DFT results

GGA-PBEsol gives Ba₂SrMgSe₂S₂ in P2/m (superlattice, 2/2 stacking) a direction-averaged hole mass m_h (harmonic mean) of 0.473 m_e.
HSE gives BaSrMg₂O₈ in C2 (superlattice, 2/2 stacking) a CBM effective mass of 1.29 m_e.
HSE12 predicts that ZrMoMgC in P63mc has a D(E) averaged from about 0.4 eV below to about 0.4 eV above E_F of 0.497 states/eV per atom.
PBEsol+SOC predicts that Ti₄Fe₃Ir in P4/mmm has a D(E) averaged from about 0.4 eV below to about 0.4 eV above E_F of 0.745 states/eV per atom, a largest local magnetic moment (spin contribution) of 0.482 μ_B and a magnitude of the largest atomic orbital magnetic moment of 0.009 μ_B.
PET-OMat-S (machine-learned potential) predicts that Ca2ZnCdP2 in Cm (1 + 1 superlattice) has a Debye temperature from elastic constants of 313.5 K.
r²SCAN-L gives YLu in P3̄m1 (superlattice, 2/2 stacking) a D(E) averaged from about 0.4 eV below to about 0.4 eV above E_F of 1.616 states/eV per atom.
PET-OMat-S (machine-learned potential) gives FeWP₂ in P6₃/mmc a bulk modulus K of 182 GPa.
MACE-MPA-0 (machine-learned potential) gives BaMgCoGa₂ in P4/mmm an isotropic shear modulus μ (Hill approximation) of 38.34 GPa, a Young's modulus (Voigt–Reuss–Hill average) of 93.87 GPa, an elastic stiffness c11 of 150.9 GPa, an elastic stiffness c12 of 13.50 GPa, an elastic stiffness c13 of 13.13 GPa and an elastic stiffness c33 of 130.6 GPa.